Compound  System  Functional  Remark  net Ru growth per cycle at 100 °C [atoms/nm²]  net Ru growth per cycle at 200 °C [atoms/nm²]  net Ru growth per cycle at 300 °C [atoms/nm²]  net Ru growth per cycle at 400 °C [atoms/nm²]
plasma-free ALD of Ru metal on Ru(0001) by successive pulses of Ru(CO)5, CH3CH2I and H2  doses: 10 Pa for 2 s then 100 Pa for 10 s then 100 Pa for 10 s, with 5 s purges  a mean-field microkinetic model on r2SCAN+rVV10//rev-vdW-DF2 (worse than guessing on published processes)  this model missed its lab check; the model has no sink for the precursor's carbon, so any that stays limits growth; unlimited, CVD-like growth from an endless supply of gas, with solid C favoured  1.7  200  29000  130000